Computed values

PET-MAD-S 1.6+D3(BJ) (machine-learned potential) gives the (100) surface of ZrTiO4 [I-4m2] (5.9 Å film) a surface energy of 1.08 J/m². GGA-PBE gives the (001) surface of rock-salt InP [Fm-3m] (13.6 Å film) a surface energy of 0.37 J/m². As measured, InP (F-43m) has a surface energy of 0.86 J/m² ((110) face, fracture surface energy). PET-MAD-S 1.6 (machine-learned potential) gives the (11-20) surface of ZnSnAsSb [R3m] (10.6 Å film) a surface energy of 0.57 J/m². LDA gives the (001) face of rutile-type molybdenum dioxide (6.7 Å thick film) a surface energy of 1.91 J/m².